Simulation summary

Task: estimate the r²SCAN+rVV10 result for an isolated slab with 7 metal-atom layers built from bulk P21/c ZrO₂ in the (010) orientation (without adsorbed species) (remark: not checked against measurements; the k-mesh can miss a band edge).
Answer: EA (bulk band edge, mean of both faces) 3.94 eV

Q: What does one-shot HSE06 on r²SCAN+rVV10 orbitals and geometries give for an isolated slab with 8 metal-atom layers built from bulk P21/c HfO₂ in the (110) orientation (+3% in-plane biaxial strain, unpassivated) (remark: not checked against measurements; the k-mesh can miss a band edge)?
A: The EA (bulk band edge, mean of both faces) is 1.12 eV.

Task: estimate the r²SCAN+rVV10 result for an isolated slab with 6 metal-atom layers built from bulk P21/c Hf₀.₅Zr₀.₅O₂ in the (001) orientation (1 × (2 N replacing 3 O) per 27 Å² on each of the two faces, Hf planes alternating with Zr planes) (remark: not checked against measurements; the k-mesh can miss a band edge).
Answer: electron affinity χ referenced to the bulk CBM on the side with the higher vacuum level 3.71 eV and E_vac − E_CBM(bulk) at the face with the lower vacuum level 3.63 eV

Task: estimate the r²SCAN+rVV10 result for a free-standing (110) film of 4 cation layers cut from rutile (P42/mnm) TiO2 (2×1 cell, with 2 × (O replaced by 2 F) on each face per 38 Å² cell) (remark: not checked against measurements; the k-mesh can miss a band edge).
Answer: EA (bulk band edge, mean of both faces) 6.64 eV